With r²SCAN, we obtain for In2TiMg in P4/mmm a number of 3d electrons per titanium atom in filled states of 2.9, an occupied Ti 3d band center relative to the Fermi level of -1.31 eV, a number of 5s electrons per indium atom in filled states of 1.2, an occupied In 5s band center relative to the Fermi level of -5.96 eV, a number of 5p electrons per indium atom in filled states of 2.7 and an occupied In 5p band center relative to the Fermi level of -3.12 eV.
Calculations on SnAg2Y3 in Cmmm with r²SCAN yield a number of 4d electrons per yttrium atom in filled states of 2.1, an occupied Y 4d band center relative to the Fermi level of -2.03 eV, a number of 4d electrons per silver atom in filled states of 9.7, an occupied Ag 4d band center relative to the Fermi level of -5.14 eV, a number of 5s electrons per tin atom in filled states of 1.4 and an occupied Sn 5s band center relative to the Fermi level of -7.78 eV.
With r²SCAN, we obtain for AmAlRa2O5 in P21 a number of 3p electrons per aluminum atom in filled states of 0.7, a normalized first moment of the occupied Al 3p projected density of states about the VBM of -4.93 eV, a number of 6d electrons per americium atom in filled states of 1.3, a normalized first moment of the occupied Am 6d projected density of states about the VBM of -4.53 eV, a number of 5f electrons per americium atom in filled states of 6.3 and a normalized first moment of the occupied Am 5f projected density of states about the VBM of -0.73 eV.
With r²SCAN, we obtain for Sn2LaCa3 in Pmc21 a number of 5d electrons per lanthanum atom in filled states of 2.2, an occupied La 5d band center relative to the Fermi level of -1.59 eV, a number of 4f electrons per lanthanum atom in filled states of 0.1, an occupied La 4f band center relative to the Fermi level of -1.19 eV, a number of 5s electrons per tin atom in filled states of 1.6 and an occupied Sn 5s band center relative to the Fermi level of -7.14 eV.
Calculations on MnSbS2 in R-3m with r²SCAN yield a number of 3d electrons per manganese atom in filled states of 5.2, an occupied Mn 3d band center relative to the Fermi level of -3.69 eV, a number of 5s electrons per antimony atom in filled states of 1.9, an occupied Sb 5s band center relative to the Fermi level of -8.80 eV, a number of 5p electrons per antimony atom in filled states of 2.8 and an occupied Sb 5p band center relative to the Fermi level of -3.20 eV.
With r²SCAN, we obtain for AlHf4Sc in C2/m a number of 3d electrons per scandium atom in filled states of 1.8, an occupied Sc 3d band center relative to the Fermi level of -1.39 eV, a number of 5d electrons per hafnium atom in filled states of 3.1, an occupied Hf 5d band center relative to the Fermi level of -1.44 eV, a number of 3p electrons per aluminum atom in filled states of 2.5 and an occupied Al 3p band center relative to the Fermi level of -2.41 eV.
Calculations on ZnPdIrSc in F-43m with r²SCAN yield a number of 3d electrons per scandium atom in filled states of 1.9, an occupied Sc 3d band center relative to the Fermi level of -2.91 eV, a number of 5d electrons per iridium atom in filled states of 8.3, an occupied Ir 5d band center relative to the Fermi level of -2.59 eV, a number of 4d electrons per palladium atom in filled states of 9.3 and an occupied Pd 4d band center relative to the Fermi level of -3.65 eV.
Calculations on In4Cu3Ca8N5 in Immm with r²SCAN yield a number of 3d electrons per copper atom in filled states of 9.5, an occupied Cu 3d band center relative to the Fermi level of -3.41 eV, a number of 5s electrons per indium atom in filled states of 1.4, an occupied In 5s band center relative to the Fermi level of -5.00 eV, a number of 5p electrons per indium atom in filled states of 2.3 and an occupied In 5p band center relative to the Fermi level of -2.45 eV.